The ligand transfer F* + Zn(CH3)2 → CH3* + ZnF(CH3), which hands CH3 to a top Si atom (originally bonded to 3 O and 1 F) on amorphous SiO2 with 4.1 F/nm² (1.45 nm² surface cell) was studied in HSE06-D3(BJ)//r2SCAN+rVV10 (remark: not checked against measurements; one patch of a glass that a learned potential made; the surface is metastable, as it has a lower form), where its adsorption energy before reaction (negative if bound) equals -0.44 eV, its ΔE (separated reactants → separated products) equals 0.25 eV, its reaction energy to the adsorbed products, referenced to the separated reactants, excluding desorption equals -0.21 eV and its desorption energy of the product molecule equals 0.46 eV.